## the aqueous oxidation of the Si-H bond of Si-H on the dimer of a nine-atom cage cut from Si(100) and capped with H (a cluster model of silicon) by H2O2, 3 further explicit waters, etchant at 1 mol/L, an alternative to the lowest path found, one-step oxidation
PBE0-D3(BJ)/SMD//B3LYP-D4 results
remark: this method missed its lab check
Gibbs energy barrier at 25 °C (largest rise from the reactants or any minimum reached first): 137.0 kJ/mol

## aqueous-phase Ge–H scission of GeF3-H by HF, 3 additional explicit H₂O, etchant at 1 mol L⁻¹, associative reaction path
DLPNO-CCSD(T)/CBS//B3LYP-D4 plus ωB97M-V/SMD solvation results
remark: this method missed its lab check; ωB97M-V's barriers for Ge and SiGe are far above those from measured etch rates
Gibbs energy barrier at 25 °C (largest rise from the reactants or any minimum reached first): 109.1 kJ/mol
log10 of the Eyring rate per bond in s⁻¹ (25 °C, 1 mol/L of etchant): -6.3

## Ga-P bond breaking by H2O in the water-solvated GaCl2(H2O)-PH2 cluster model of GaP, 3 extra explicit H2O, pure water, hydrolysis reaction
ωB97M-V/C-PCM//B3LYP-D4 results
remark: this method missed its lab check; the metal has fewer neighbors than in many solids, so may react far more easily than its film; the metal may hold too few waters; ωB97M-V's barriers on metals are below measured ones
Gibbs energy barrier at 25 °C (largest rise from the reactants or any minimum reached first): 61.8 kJ/mol
log10 of the Eyring rate per bond in s⁻¹ (25 °C, in pure water): 2.0

## the aqueous cleavage of the Si-Si bond of SiH2(OH)-SiH3 (a cluster model of silicon) by HF, 3 further explicit waters, etchant at 1 mol/L, an alternative to the lowest path found, associative path
PBE0-D3(BJ)/SMD//B3LYP-D4 results
remark: this method missed its lab check
Gibbs energy barrier at 25 °C (largest rise from the reactants or any minimum reached first): 86.7 kJ/mol